r2SCAN+rVV10 gives the (010) Cd$_2$Sn$_2$SbP$_3$ surface (#5) a surface energy γ of 0.76 J/m^2.

r2SCAN predicts that LiCuCr$_4$Te$_8$ (#216) has a cell volume per atom of 25.8 Å3/atom.